Calculated properties

| Formula | Symmetry | Case | Method | Net spin on all the C atoms [electrons] | Net spin on all the Os atoms [electrons] | Net spin on all the Si atoms [electrons] |
|---|---|---|---|---|---|---|
| 4H-silicon carbide | P63mc, no. 186 | Os_Si defect, 4H polytype, charge +1, spin 1/2, on the quasi-cubic site of Si, about Cs symmetry | PBEsol on HSE06 geometries | 0.27 | 0.55 | 0.18 |